{"compound": "HfSc5N5", "space_group": "C2/m", "method": "phonons alone in PBEsol, at 300 K", "electron λ_mfp(300 K) [nm]": 10.7}
{"compound": "Al2ZnTi", "space_group": "P4/mmm", "method": "phonons alone in r²SCAN, at 300 K", "electron λ_mfp(300 K) [nm]": 22.0, "ρph(300 K) [uOhm cm]": 6.71}
{"compound": "InCu2Pa", "space_group": "Fm-3m", "method": "phonons alone in PBEsol, at 300 K", "electron λ_mfp(300 K) [nm]": 8.9}
{"compound": "Tm2Zn17", "space_group": "R-3m", "method": "phonons alone in PBEsol, at 300 K", "electron λ_mfp(300 K) [nm]": 11.2}
{"compound": "L21-AlTiNi2", "method": "phonons alone in PBEsol, at 300 K", "electron λ_mfp(300 K) [nm]": 2.5}
{"compound": "Ta2ZrN", "space_group": "P4/nmm", "method": "the Boltzmann equation for a metal (on r²SCAN's electron-phonon coupling, with PBEsol's spin-orbit correction)", "electron λ_mfp(300 K) [nm]": 3.6, "ρph(300 K) [uOhm cm]": 37.30, "ρ(300 K) for 8 nm × 8 nm wire (r2SCAN, SOC-corrected where applicable) [uOhm cm]": 45.4, "Drude relaxation time at 300 K (r2SCAN, with any spin-orbit correction) [fs]": 7.4, "resistivity along the most resistive direction divided by that along the least resistive (r²SCAN, any spin-orbit correction included)": 1.59, "electrical resistivity due to phonon scattering at 300 K in the direction of highest conductivity (r²SCAN plus any spin-orbit coupling correction) [uOhm cm]": 32.66}
{"compound": "Zn4Cu2Li3", "space_group": "P-3m1", "method": "phonons alone in PBEsol, at 300 K", "electron λ_mfp(300 K) [nm]": 13.8}
{"compound": "D03 Mg3Nd", "method": "phonons alone in PBEsol, at 300 K", "electron λ_mfp(300 K) [nm]": 8.1}
{"compound": "HfThN2", "space_group": "R-3m", "method": "the Boltzmann equation for a metal (on r²SCAN's electron-phonon coupling, with PBEsol's spin-orbit correction)", "electron λ_mfp(300 K) [nm]": 15.2, "ρph(300 K) [uOhm cm]": 11.97, "ρ(300 K) for 8 nm × 8 nm wire (r2SCAN, SOC-corrected where applicable) [uOhm cm]": 26.3, "Drude relaxation time at 300 K (r2SCAN, with any spin-orbit correction) [fs]": 17.7, "resistivity along the most resistive direction divided by that along the least resistive (r²SCAN, any spin-orbit correction included)": 1.69, "electrical resistivity due to phonon scattering at 300 K in the direction of highest conductivity (r²SCAN plus any spin-orbit coupling correction) [uOhm cm]": 10.35}
{"compound": "Sc3Zr2N4", "space_group": "C2/m", "method": "phonons alone in PBEsol, at 300 K", "electron λ_mfp(300 K) [nm]": 7.1}
{"compound": "YPd", "space_group": "Cmcm", "method": "phonons alone in r²SCAN, at 300 K", "electron λ_mfp(300 K) [nm]": 8.7}
{"compound": "Zr4NiZn", "space_group": "I422", "method": "phonons alone in PBEsol, at 300 K", "electron λ_mfp(300 K) [nm]": 1.2}